First-principles data

When Sn replacing Ga (site 2 of 7) in ordered In0.125Ga0.875P0.625As0.375 (Pm, monoclinic) (sublattice concentration 1/28) is calculated with r²SCAN (remark: doubtful), the substitution energy is 1.78 eV.

We ran HSE06 on Zn substituting for Al (site 4 of 4) in WMoPtAl9 (P312) (1 in 27) (remark: doubtful: it includes the strain energy of another functional's geometry) and found that its substitution energy is 0.09 eV.